LDA gives the trigonal Ti3TaGa2C2(11-20) surface [P3m1] (7.6 Å slab) a work function φ of 3.3 eV.